Computed values

With revPBE, we obtain for Sc3BiO6 (space group R3) (+1.5% uniaxial strain along [0001]) a calculated minimum direct band gap of 3.183 eV. With DFT-PBEsol, we obtain for monoclinic Sc₂In₃GaN₆ (space group Cm, #8) (-1.2% (001) biaxial strain) a calculated minimum direct band gap of 1.498 eV. Calculations on a sheet of HfPt₂SSe₅ (uniaxially strained by +1% along a shortest lattice vector) with HSE06@PBE yield a calculated minimum direct band gap of 1.845 eV. With PBEsol0, we obtain for Sc2Ge2Se5 (space group P-3m1) a calculated minimum direct band gap of 1.808 eV.